First-principles data

At the r²SCAN level, Ti2CN (Pmmn) shows a density of 5.13 g/cm³, an energy above competing phases of -1 meV/atom and a states at Fermi level of 0.29 per eV per atom.